Computed values

Formula & Case & Theory & Remark & Result \\
\hline
slab model of the orthorhombic Pca21 ZrO$_2$ (111) surface (free-standing, 5 cation layers) & polar axis c, bare & r2SCAN+rVV10 & not checked against measurements & mean bond length of O bound to 2 cations (at the polarization's positive face) 2.01 Å; mean Bader charge of O bound to 2 cations (at the polarization's positive face) -1.27 e; mean bond length of O bound to 3 cations (at the polarization's positive face) 2.18 Å; mean Bader charge of O bound to 3 cations (at the polarization's positive face) -1.34 e; mean bond length of O bound to 4 cations (at the polarization's positive face) 2.23 Å; mean Bader charge of O bound to 4 cations (at the polarization's positive face) -1.37 e \\
a free-standing (001) film of 4 cation layers cut from polar orthorhombic (Pca21) HfO2 & polar axis c, in-plane lattice relaxed, with areas as cut, bare, faces named by its polarization as cut & r2SCAN+rVV10 & not checked against measurements; the film left that phase as it relaxed, and what it became depends on the search & mean bond length of O bound to 2 cations (at the polarization's negative face) 1.97 Å; mean Bader charge of O bound to 2 cations (at the polarization's negative face) -1.23 e; mean bond length of O bound to 4 cations (at the polarization's negative face) 2.22 Å; mean Bader charge of O bound to 4 cations (at the polarization's negative face) -1.35 e \\
a free-standing (100) film of 6 cation layers cut from monoclinic (P21/c) Hf0.5Zr0.5O2 & Hf and Zr in alternate planes, in-plane lattice relaxed, with areas as cut, bare & r2SCAN+rVV10 & not checked against measurements & mean bond length of O bound to 2 cations (at the surface) 1.97 Å; mean Bader charge of O bound to 2 cations (at the surface) -1.21 e; mean bond length of O bound to 4 cations (at the surface) 2.24 Å; mean Bader charge of O bound to 4 cations (at the surface) -1.38 e \\
Pbcn SnO$_2$ (110) slab model (α-PbO$_2$ prototype, 5 cation layers, no substrate) & indexed on a 4.7 × 5.7 × 5.2 Å cell, bare & r2SCAN+rVV10 & not checked against measurements & mean bond length of O bound to 2 cations (at the surface) 2.00 Å; mean Bader charge of O bound to 2 cations (at the surface) -1.19 e; mean bond length of O bound to 3 cations (at the surface) 2.06 Å; mean Bader charge of O bound to 3 cations (at the surface) -1.27 e \\
self-supporting (110)-cut sheet of tetragonal anatase (I41/amd) TiO$_2$ made up of 4 layers of cations & bare & r2SCAN+rVV10 & not checked against measurements & mean bond length of O bound to 2 cations (at the surface) 1.84 Å; mean Bader charge of O bound to 2 cations (at the surface) -1.08 e; mean bond length of O bound to 3 cations (at the surface) 1.96 Å; mean Bader charge of O bound to 3 cations (at the surface) -1.16 e \\
free-standing (10-10) film of 2 cation layers cut from hexagonal (P-3m1) La2O3 & indexed on a 3.9 × 3.9 × 6.1 Å cell, bare & r2SCAN+rVV10 & not checked against measurements; it may have no barrier to the lower form; only metastable & mean bond length of O bound to 2 cations (at the surface) 2.20 Å; mean Bader charge of O bound to 2 cations (at the surface) -1.34 e; mean bond length of O bound to 4 cations (at the surface) 2.48 Å; mean Bader charge of O bound to 4 cations (at the surface) -1.39 e \\
β-Ga$_2$O$_3$ film (C2/m phase, (100) orientation, free-standing, 3 cation layers) & indexed on a 12.2 × 3.0 × 5.8 Å cell, bare & r2SCAN+rVV10 & not checked against measurements & mean bond length of O bound to 2 cations (at the face with the higher vacuum level) 1.77 Å; mean Bader charge of O bound to 2 cations (at the face with the higher vacuum level) -1.24 e; mean bond length of O bound to 3 cations (at the face with the higher vacuum level) 1.93 Å; mean Bader charge of O bound to 3 cations (at the face with the higher vacuum level) -1.28 e; mean bond length of O bound to 4 cations (at the face with the higher vacuum level) 2.01 Å; mean Bader charge of O bound to 4 cations (at the face with the higher vacuum level) -1.29 e \\